compound & space group & system & functional & ionization energy [eV] \\
\hline
ZnGeN$_{2}$ & #156 & (11-20) surface plane, 6.4 Å film & DFT-PBE & 5.38 \\